DFT results

Calculations on BaRh2Si9 in C2/c with r²SCAN yield an incompressibility of 119 GPa.
Calculations on Ba2LaNi3O7 in Pmmm with r²SCAN yield an incompressibility of 130 GPa.
Calculations on Sc₄TiN₅ in I4/m, tetragonal with GGA-PBEsol yield an incompressibility of 230 GPa.
With r²SCAN, we obtain for Ag₂BeGeSe₄ in I-4, tetragonal an incompressibility of 59 GPa.
With r2SCAN+U, we obtain for Fe5O(PO4)3 in P21/m an incompressibility of 91 GPa.
With r2SCAN+rVV10, we obtain for Pd5Cd2In in I4/mmm an incompressibility of 152 GPa.
With r2SCAN+rVV10, we obtain for HgIn₂Ga₂As₄S in R3m, rhombohedral an incompressibility of 64 GPa.
With r²SCAN, we obtain for MgPt5Be4 in P4/mmm an incompressibility of 203 GPa.